the reaction cyclo[CCHCHCHCH]* → cyclo[CCCHCHCH]* + H* on Al/Sc-terminated Al3Sc(111) precovered with 13.8 Al per nm² (1.16 nm² cell) was studied in rev-vdW-DF2 (remark: not checked against measurements; the surface itself rearranges; an adsorbed state may be short-lived), where its energy change of the surface reaction, each species adsorbed on its own equals 0.25 eV. the gas-phase ion-pair formation e⁻ + BH2(NCO) → BH(NCO)⁺ + H⁻ + e⁻ was studied in r2SCAN-D4//ωB97X-D3(BJ) (remark: not checked against measurements), where its thermodynamic threshold energy at 0 K equals 10.64 eV. HCO adsorbed on Rh(111) already carrying 6.0 Cl adatoms per square nanometre (1.01 nm² cell) was studied in rev-vdW-DF2 (remark: this method missed its lab check on clean surfaces; an adsorbed state may be short-lived), where its adsorption energy relative to that on the clean surface (positive = destabilized) equals 0.29 eV. Heusler Cu2ScAl was studied in RPBE (remark: not checked against measurements), where its ballistic conductance per unit area across the (001) plane equals 0.569 ×10¹⁵ S/m², its ballistic conductance per unit area across the (110) plane equals 0.590 ×10¹⁵ S/m², its ballistic conductance per unit area across the (111) plane equals 0.631 ×10¹⁵ S/m² and its orientation-averaged ballistic conductance per unit area equals 0.600 ×10¹⁵ S/m². a single Cu adatom at an A step (with a square microfacet), with Ni in every second site of its edge, of Cu(111) was studied in r2SCAN+rVV10 (remark: the added element's arrangement is assumed), where its energy at the lower step edge relative to the terrace equals -0.766 eV. CsCl-type rhodium aluminide (r2SCAN structure) was studied in LAK, where its ballistic conductance per unit area across the (001) plane equals 0.453 ×10¹⁵ S/m², its ballistic conductance per unit area across the (110) plane equals 0.399 ×10¹⁵ S/m² and its ballistic conductance per unit area across the (111) plane equals 0.406 ×10¹⁵ S/m². Within r2SCAN+rVV10//PBE0-D3(BJ), the gas-phase reaction Rh(C2H4)2Cp → Rh(C2H4)2 + Cp (remark: not checked against measurements) is found to have a ΔH_298K of reaction of 343.4 kJ/mol. SnS-structured SnS in the monolayer limit (at +4% strain along the armchair axis with the other axis held, relaxed from a polar start) was studied in LDA (remark: not checked against measurements), where its σ_armchair (2D, tension positive) equals 0.93 N/m and its normal component of the 2D stress tensor along zigzag (tension-positive convention) equals 0.72 N/m. Within r²SCAN, a peroxide defect (q = +2) formed by hole self-trapping in amorphous In-Ga oxide with In:Ga = 1:2 (on atoms within a few Å of an O site at the top of the valence band, originally bonded to In at 2.02 Å, In at 2.08 Å, In at 2.12 Å) (remark: a learned potential made the glass; not checked against measurements, and a related check on crystals missed; a single hole may be bound too weakly; one site in one model; the holes would rather be in the valence band) is found to have an effective correlation energy U of -0.44 eV. the gas-phase DEA reaction LuCl3 + e⁻ → LuCl2⁻ + Cl was studied in CCSD(T)//ωB97X-D3(BJ) (remark: not checked against measurements), where its thermodynamic threshold energy at 0 K equals 3.34 eV. Within GGA-PBEsol, an unsupported nanowire of diameter 0.86 nm with its axis along [10-10], made of hexagonal cobalt (P63/mmc) (24 atoms per repeat) is found to have a N_broken/N_bulk for bonds no longer than 2.92 Å in the ideal cut of 27 % and a fraction of undercoordinated atoms in the ideal bulk-cut structure of 75 %. Within transition-state theory on ωB97M-V//r2SCAN+rVV10, the reaction O-[C3H9Si]* + AlCl3 → O-AlCl2* + [C3H9Si]Cl at a full inhibitor layer of (dimethylamino)trimethylsilane (bound by SiMe3(NMe2) + H* → SiC3H9* + C2H7N; 0.7 per nm²) on methylated amorphous SiO2 (a model of SiOCH), with 2.8 Si-CH3 and 1.4 OH per nm² (1.45 nm² cell, gas at 10 Pa) (remark: not checked against measurements; one patch of a glass that a learned potential made; the slab may have a lower form; with estimated vibrations) is found to have an activation energy of the reaction from the adsorbed state, from the local Arrhenius slope at 250 °C of 1.35 eV, a common logarithm of the forward reaction rate coefficient (per second, from the adsorbed state) at 250 °C of 0.1, a log kb (base 10, backward reaction, s⁻¹) at 250 °C of 2.1, an Ea for desorption of the gaseous product (Arrhenius, 250 °C) of 1.04 eV, a decadic logarithm of the rate constant for release of the gaseous product from the surface in s⁻¹ at 250 °C of 9.3 and a log10 of the reactive sticking probability at 250 °C of -6.4. A substitutional Hf impurity at the Mg site in periclase (magnesium oxide) (in its lowest form at each charge) was studied in r²SCAN (remark: the supercell may bias an open shell's anisotropy; not checked against measurements), where its min. slope of formation energy vs. (001) biaxial tensile strain across orientational variants of the defect, charge 0 equals -156 meV/%, its largest (most positive or least negative) strain derivative of the formation energy among defect orientations, (001) biaxial tension, q = 0 equals -141 meV/%, its minimum ∂E_form/∂ε over orientations, uniaxial tension along [110] with lateral relaxation, charge state 0 equals -120 meV/% and its highest slope of formation energy vs. tensile strain among defect orientations, uniaxial stress along [110], charge 0 equals -29 meV/%. Within PBE0-D3(BJ), the gas-phase reaction BHCl2 → BCl + HCl is found to have an imaginary frequency of the transition state (magnitude) of 550 1/cm, a B-Cl separation at the saddle point for the dissociating bond of 2.66 Å, a B-H separation at the saddle point for the dissociating bond of 1.386 Å and a length of the forming Cl-H bond in the transition state of 1.539 Å. Within r2SCAN+rVV10, the reaction Si-O + H2O → Si-OH + H-O of one molecule with one Si-O bond in borosilicate glass (BSG) with 4 B atoms per 15 Si atoms (Si30B8O72 cell) (at one 1.63 Å bond picked as typical, with the attacked Si bonded to 4 O, and the leaving O to 2 Si at an angle of 124° to the bond) (remark: this method missed its lab check on reaction energies; the glass is a bond-switching model) is found to have a reaction free energy ΔG (T = 25 °C, p = 1 bar for each gas) of 0.77 eV, a reaction free energy ΔG (T = 400 °C, p = 1 bar for each gas) of 1.34 eV and a reaction free energy ΔG (T = 900 °C, p = 1 bar for each gas) of 2.05 eV. Within r2SCAN+rVV10, Lu/Ta co-doped orthorhombic Pbcn Hf0.5Zr0.5O2 with 3.12% Lu and 3.12% Ta on the cation sites (stress-free, one quasi-random Hf15Zr15LuTaO64 cell) (remark: not checked against measurements) is found to have a shortest cell edge in the pseudocubic setting of 4.952 Å, a median of the three pseudocubic lattice parameters of 5.206 Å and a max(apc, bpc, cpc) of 5.693 Å. Within RPBE//rev-vdW-DF2, the RhCl(PF3)2* → Rh(PF3)2* + Cl* step on the Si-terminated RhSi(011) slab (MnP prototype, axes b < a < c) (remark: this method puts whole depositions too far uphill) is found to have an energy change of the surface reaction, each species adsorbed on its own of -0.41 eV. Within binary-encounter-Bethe (BEB) theory on Hartree-Fock orbitals with an ωB97M-V threshold, gaseous NMe2 (name: dimethylaminyl radical) (remark: not checked against measurements; its ionization threshold is unsure) is found to have a peak position of the electron-impact ionization cross section of 79 eV. Within HISS, P on Al's site in α-Al2O3 (R-3c) (net spin 0 μB at charge 0 and 1 μB at charge -1) (remark: from an extrapolated curve; such barriers missed their lab check, and real ones can be far lower) is found to have a classical electron capture barrier at charge 0 from the configuration coordinate diagram of 0.18 eV and an activation barrier for capture of an electron at charge 0, Marcus model of 0.05 eV. Within GGA-PBEsol, the band of the antisymmetric N-C stretch of CH3 bonded to N (mixed with the rock of CH3 bonded to N; skeletal bend at Ru bonded to N and 9 Ru; one mode per cell) at the reacting site before the step NMe2* + H* → HNMe2 (earlier: HNMe2 dissociates at a bond to H) on pristine Ru(0001) slab (1.0 nm² cell) (remark: such values missed their lab check in r2SCAN+rVV10) is found to have a harmonic frequency of 1130 1/cm. Within r2SCAN + harmonic transition-state theory, oxygen vacancy near the a-SiO2/a-InGaZnO4 interface (model 2) (2.3 Å into the amorphous InGaZnO4 from interface 1, total charge 0, reaction: the O vacancy + H2 → 2 H on its cations) (remark: one path at one site in one model; only H's modes are counted; no tunnelling; not checked against measurements) is found to have a kH/kD for the forward reaction at 125 °C of 3.6, a kH/kD for the forward reaction at 400 °C of 2.6, a ratio of reverse rate constants for H and D, kr(H)/kr(D), at 125 °C of 1.8 and a ratio of reverse rate constants for H and D, kr(H)/kr(D), at 400 °C of 1.6. Within rev-vdW-DF2//r2SCAN+rVV10, bare W(110) following chlorine adsorption, 7.1 × 10¹⁴ cm⁻² Cl added (0.85 nm² cell) (remark: r2SCAN+rVV10 missed its lab check on level shifts) is found to have a work function (WF) of 4.55 eV and a work function shift with respect to the unmodified surface of -0.45 eV. Within r2SCAN+rVV10, wurtzite Al0.67Sc0.33N with Ga on 8.33% of the cation sites ((0001) film at +2% biaxial strain, one quasi-random Al28Sc16Ga4N48 cell) (remark: not checked against measurements) is found to have an ε11^S (static, ⊥ c) of 9.90 and an ε33^S (static) of 15.13. Within r2SCAN on r2SCAN+rVV10 geometries, vanadium-doped 2H-WSe2 (P63/mmc) at a doping level of 3.2×10²⁰ atoms/cm³ (2% W-site substitution) (bulk layered crystal, periodic array of neutral dopants, at the undoped r2SCAN+rVV10 lattice, no spin-orbit coupling) (remark: the same calculation in HSE06 missed its lab check; the sampled k-points may miss some valleys) is found to have a m*_opt (holes) of 0.912 mₑ and an unscreened plasma energy ħω_p of 0.698 eV. Within rev-vdW-DF2, the δ-Ni2Si(100) slab in which one Ni atom 4.4 Å below the Ni-terminated surface is replaced by Br (axes b < a < c) (remark: metastable, as a structure with a displaced host atom lies over 1 eV lower) is found to have a height h of Br above the top atoms of the bare surface of -3.99 Å, a shift of Br from its lattice site of 0.46 Å, a d_min(Br–Ni) of 2.40 Å, a d_min(Br–Si) of 2.69 Å, a q_Bader(Br) of -0.35 e and a Δr_max (host atoms) of 0.63 Å. Within B2GP-PLYP-D3(BJ)//ωB97X-D3(BJ), gaseous W(CO)2(PH3)⁺ (doublet, cation of: dicarbonyl(phosphine)tungsten) (remark: a ground state's spin is unsure) is found to have an E_elec(S = 3/2) − E_elec(S = 1/2) of 0.32 eV. the Σ21 (111) twist grain boundary in fcc Ag was studied in r²SCAN, where its minimum Ag-Ag distance equals 2.70 Å. InP:Ge (F-43m, N_Ge = 6.1×10²⁰ cm⁻³, 3.12% of P sites) (periodic array of neutral dopants, at the undoped r2SCAN+rVV10 lattice, no spin-orbit coupling) was studied in TASK on r2SCAN geometries (remark: not checked against measurements), where its free holes per dopant equals 1. the reaction Al(CH3CH(CH2)CH3)(EtCp)* → Al(CH3CH(CH2)CH3)* + (EtCp)* on Al/Co-terminated CoAl(110) was studied in harmonic transition-state theory on r2SCAN+rVV10//rev-vdW-DF2 (remark: the same calculation in rev-vdW-DF2 missed its lab check on barriers; the program warned about an electronic state; the energy of spin polarization is rev-vdW-DF2's; the slab's lower magnetic state isn't used), where its log₁₀ of the forward rate constant kf (s⁻¹) at 200 °C equals 7.7, its log₁₀ of the forward rate constant kf (s⁻¹) at 300 °C equals 8.7 and its log₁₀ of the forward rate constant kf (s⁻¹) at 400 °C equals 9.4. Within B3LYP-D4/C-PCM, the first transition structure in the reaction where H3PO4 cleaves the Si–N bond of Si(NH2)F2–NH2 (a molecular model of silicon nitride) in water (3 further explicit waters, etchant at 1 mol/L, associative path; at this point: Si-O forms and H transfer) is found to have a Si–N distance to the leaving group of 1.661 Å, an abs(ν_imag) of 854 1/cm, a silicon–oxygen separation along the forming bond of 3.029 Å and an angle between the forming bond and the leaving-group bond of 72 °. Within scalar-relativistic LDA, the lithium–iridium neutral-atom pair in isolation (lowest electronic state found, head-on collision, by centre-of-mass energy) (remark: not checked against measurements) is found to have a closest-approach distance at 300 eV of 0.534 Å, a closest-approach distance at 1000 eV of 0.3526 Å and a closest-approach distance at 3000 eV of 0.2214 Å. A Zn atom (bonded to 5 O; 2.80 Å from the defect) at interstitial H (charge +1; as a hydroxyl; nearest metals Ga at 2.4 Å, Zn at 2.5 Å, Zn at 2.7 Å, Zn at 2.8 Å and Ga at 2.9 Å) in amorphous InGaZnO4 was studied in r²SCAN (remark: not checked against measurements; a learned potential made the glass; includes a lasting rearrangement of the glass; without the cell's charged background, about 0.2 eV higher per unit of positive charge; with the core hole its sign may differ), where its Zn 1s binding energy shift without final-state effects, relative to the Zn average in the defect-free film equals 0.13 eV and its ΔEB(Zn 1s, initial state) with respect to the same site in the defect-free cell equals 0.05 eV.